compound  space group  functional  mass per unit volume [g cm⁻³]  mean distance to the closest neighbouring atom [Å]  unit-cell parameter a [Å]  unit-cell edge length c [Å]  mean distance between the lithium site and the 20 closest atoms [Å]
LiSbZr2O6  P4/mmm  DFT-PBE  4.847  2.218  4.100  8.297  3.250